{"formula": "Si_Ga near the Al2O3/Al0.25Ga0.75N(0001) interface", "case": "3.4 Å into the Al0.25Ga0.75N from interface 1, the Ga face, (0001), of Al0.25Ga0.75N against Al2O3", "xc": "HISS", "remark": "one site in one model; shallow levels aren't counted", "stable charge state for E_F from E_V to E_C in Al0.25Ga0.75N [e]": 1}
{"formula": "an N dangling bond (backed by two Si) with added H near the interface of Si3N4 on the polar faces of Al0.25Ga0.75N", "case": "3.4 Å into the amorphous Si3N4 from interface 2, the N face, (000-1), of Al0.25Ga0.75N against Si3N4", "xc": "HISS", "remark": "one site in one model; shallow levels aren't counted; a lower structure may be missing; a form with H as a separate proton is probably lower", "stable charge state for E_F from E_V to E_C in Al0.25Ga0.75N [e]": 0.00}